First-principles data

- hydroxylated (-111) face of monoclinic-phase HfO$_2$ bearing 2.3 terminal and 2.3 bridging OH groups per square nanometer, surface Hf atom (bonded to 6 O, and to Cl of the adsorbate; 1.8 Å below the adsorbate-free surface's top heavy atom) beside the adsorbed product of the step O-H* + VOCl3 → O-VOCl2* + HCl, coverage 0.76 × 10¹⁴ cm⁻²: r²SCAN ΔSCF on r²SCAN+rVV10 geometries (remark: its lab check passed, but had no case like this; its calibration, in a metal, may not carry over; the product may have lower forms; less sure for a transition metal in a compound) Hf 4f7/2 binding energy (referenced to the vacuum level of the adsorbate-free surface, calibrated to one measured line) 21.42 eV
- F-terminated amorphous SiO$_2$ (4.1 F nm⁻²), Hf atom (bonded to 4 O, and to O of the surface) of intact adsorbed Hf(OMe)4, coverage 0.69 × 10¹⁴ cm⁻²: PBEsol ΔSCF on r²SCAN+rVV10 geometries (remark: its lab check passed, but had no case like this; one small patch, and a learned potential made the glass; the surface is metastable, as it has a lower form; its calibration, in a metal, may not carry over; at best metastable, as a reacted form is lower; less sure for a transition metal in a compound) Hf 4f7/2 binding energy (referenced to the vacuum level of the adsorbate-free surface, calibrated to one measured line) 22.14 eV